1. bare Cu(100), surface Cu atom (bonded to 8 Cu, and to C and W of the adsorbate; 0.1 Å above the adsorbate-free surface's top heavy atom; one of 4 alike) beside reacted W(CO)6 (split into C5O5W (on Cu) and CO (on Cu)), coverage 0.99 per nm²: r2SCAN on r2SCAN+rVV10 geometries (remark: other products may be lower) Bader charge of Cu (ground state) 0.04 e, Bader charge of Cu (with the core hole, counting its charge) 0.53 e